Calculated properties

At the rev-vdW-DF2 level, the elementary step CH3CNCH3* → CH3NCCH2* + H* on the Al/Cu-terminated η2-CuAl(001) surface, with cell axes ordered b < c < a (remark: this method missed its lab check) shows a forward barrier E_a,fwd, referenced to the adsorbed reactant of 1.11 eV.